{"compound": "SiO2 on pseudomorphic Si0.75Ge0.25(110) with the in-plane lattice constant of Si", "system": "Si dangling bond (backed by three Si, a centre of the Pb family) with added H near the interface, d_int = 1.0 Å (in Si0.75Ge0.25, from interface #1)", "method": "HSE06", "remark": "one site in one model; shallow levels aren't counted; a lower structure may be missing", "lowest-energy charge state over the entire Si0.75Ge0.25 bandgap [e]": 0.00}
{"compound": "Si dangling bond (backed by one Ge, one O and one Si) with added OH near the interface of HfO2/SiO2 on Si0.75Ge0.25(001) strained to Si", "system": "0.6 Å into the Si0.75Ge0.25 from interface 1, its upper (001) face against SiO2", "method": "r²SCAN", "remark": "one site in one model; shallow levels aren't counted; a lower structure may be missing", "lowest-energy charge state over the entire Si0.75Ge0.25 bandgap [e]": 0.00}